r2SCAN+rVV10 predicts that the Ce–Ho exchange defect in Cs3CeHo2Te6 (C2/m) (charge: 0) has a formation energy of a close antisite pair of 0.01 eV.
r2SCAN+rVV10 gives Ag and Cd on each other's sites in Ag2CdSiSe4 (I-42m) (charge: 0) a formation energy of a close antisite pair of 0.16 eV.
DFT-r2SCAN predicts that the Hf–La exchange defect in pyrochlore LHO (Fd-3m) (charge: 0) has a formation energy of a close antisite pair of 2.55 eV.
r2SCAN+rVV10 gives the Cs–Sb exchange defect in Cs6GaSb3 (P2_1/m) (charge: 0) (remark: ends as another defect, in which an exchanged atom lies far from the site that it was given) a formation energy of a close antisite pair of 1.76 eV.